Simulation summary

compound  symmetry  method  result
Sr2HfSe4  Pbca  the study of doping limits (r²SCAN+rVV10, against HSE06's band edges)  n-type doping limit below the conduction band minimum -0.55 eV
Zn4O3S  I-42m  the study of doping limits (r²SCAN, against HSE06's band edges)  n-type doping limit below the conduction band minimum -1.49 eV; p-type doping limit above the VBM 0.71 eV; doping limit (lesser of n-type and p-type) -1.49 eV